At the DFT-r2SCAN level, Sc₁₇RuMo₃O₃₆ in P1 shows a density of 4.45 g/cm^3, an energy relative to the most stable decomposition products of 36 meV atom⁻¹ and an atomisation energy per atom of 6.75 eV/atom.
Experiment gives ZnP2 (phase not stated) a density of 3.51 g/cm³. According to r2SCAN+rVV10, ZnP2 in C2/c has a density of 3.75 g/cm^3, an energy relative to the most stable decomposition products of 18 meV atom⁻¹ and an atomisation energy per atom of 3.22 eV/atom.
According to r2SCAN+U, FeAl₇W₈O₃₂ in Cm has a density of 7.69 g/cm^3 and an energy relative to the most stable decomposition products of 15 meV atom⁻¹.
According to r2SCAN+rVV10, Ba₂InO in Cmcm has a density of 5.86 g/cm^3, an energy relative to the most stable decomposition products of 96 meV atom⁻¹, an atomisation energy per atom of 4.10 eV/atom and a N(EF) of 0.31 per eV per atom.
Experiment gives Ba2ZnGe2OS6 (P-421m) a density of 3.74 g/cm³ (tetragonal, experimental, direct measurement). According to r2SCAN+rVV10, Ba₂ZnGe₂OS₆ in P-42₁m has a density of 3.89 g/cm^3, an energy relative to the most stable decomposition products of -9 meV atom⁻¹ and an atomisation energy per atom of 4.44 eV/atom.
According to r2SCAN+rVV10, MoGa₁₅Ge₄Sb₈Te₄ in P1 has a density of 5.52 g/cm^3, an energy relative to the most stable decomposition products of 109 meV atom⁻¹ and an atomisation energy per atom of 3.25 eV/atom.
At the DFT-r2SCAN level, Hg₈Bi in I4/mmm shows a density of 12.60 g/cm^3, an atomisation energy per atom of 0.61 eV/atom and a N(EF) of 0.35 per eV per atom.
At the DFT-r2SCAN level, Ca₃Ni₄B₄N₃ in I4/mmm shows a density of 4.69 g/cm^3, an energy relative to the most stable decomposition products of 16 meV atom⁻¹, an atomisation energy per atom of 5.45 eV/atom and a N(EF) of 0.33 per eV per atom.
At the DFT-r2SCAN level, Sc₂Ni₃ in Cmce shows a density of 5.91 g/cm^3, an energy relative to the most stable decomposition products of 51 meV atom⁻¹, an atomisation energy per atom of 4.83 eV/atom and a N(EF) of 0.62 per eV per atom.
At the DFT-r2SCAN level, SrGe₇P₁₀ in P1 shows a density of 3.82 g/cm^3, an energy relative to the most stable decomposition products of 43 meV atom⁻¹ and an atomisation energy per atom of 3.65 eV/atom.
Experimentally, BaGe2 (Pnma) has a density of 5.14 g/cm³ (orthorhombic BaSi2 type). According to r2SCAN+rVV10, BaGe₂ in Pnma has a density of 5.22 g/cm^3, an energy relative to the most stable decomposition products of -48 meV atom⁻¹ and an atomisation energy per atom of 4.09 eV/atom.
According to r2SCAN+rVV10, K₆BaBr₈ in Fm-3m has a density of 2.96 g/cm^3, an energy relative to the most stable decomposition products of 39 meV atom⁻¹ and an atomisation energy per atom of 3.36 eV/atom.